PBEsol gives Mn2FeCo [P4mm] (+1.5% biaxial strain in the (110) plane) a density of states within about 0.2 eV of the Fermi energy of 0.959 states/eV per atom, an average band velocity magnitude at E_F of 1.912 10⁵ m/s, a DOS spin polarization near E_F of 54.38 % and a maximum site-projected spin moment of 2.599 μB.
Experimentally, SrRuO3 (orthorhombic, Pnma) has a density of 6.484 g/cm³. r2SCAN gives SrRuO3 [I4/mcm] a lattice parameter a of 5.523 Å, a lattice constant c of 7.992 Å, a mass density of 6.449 g cm⁻³ and a mean nearest-neighbor separation of 2.102 Å.
PBE predicts that Sn2Si4C5Ge [Pm] (+1% uniaxial strain along [100], other dimensions held) has a density of states within about 0.4 eV of the Fermi energy of 0.089 states/eV per atom, an E(ε) − E(0) of 1.231 meV per atom and a longitudinal stress in uniaxial tension (+) or compression (−) of 2.895 GPa.
PBE+U gives YV3B4O12 [R32] a mean atomic volume of 10.4 Å³ per atom.
LDA predicts that the rubidium sodium lead chloride RbNaPb2Cl6 [No. 123] has a lattice parameter a of 5.491 Å, a lattice constant c of 11.01 Å, a mass density of 3.678 g cm⁻³ and a mean nearest-neighbor separation of 2.972 Å.
PBE predicts that the gallium aluminum sulfide GaAlS3 [No. 12] (remark: doubtful) has a hole effective mass (harmonic mean over directions) of 0.464 m_0.
PET-MAD-S 1.6 (machine-learned potential) predicts that Ga6P5As [No. 156] has a mean atomic volume of 20.6 Å³ per atom.
rigid-ion Morse (force field) gives GeSi3O8 [C2] (+1.2% biaxial strain in the (001) plane) a mean atomic volume of 15.0 Å³ per atom.
PBE+D3(BJ) gives the sodium copper indium sulfide NaCuInS3 [No. 44] (remark: doubtful: it includes the strain energy of another functional's geometry) an enthalpy of formation of -0.48 eV atom⁻¹.
HSE06@PBE gives Cd2GeSiN4 [No. 7] (on the lattice of Cd2SnSiN4) a theoretical E_g^dir of 2.094 eV.
PBEsol gives CdSn2Se2Te [No. 5] (C2 order with 50% unlike pairs) a mean atomic volume of 26.6 Å³ per atom.
GLLB-SC predicts that the lithium tantalum niobium oxide Li2TaNbO6 [No. 146] has a theoretical band gap of 6.70 eV.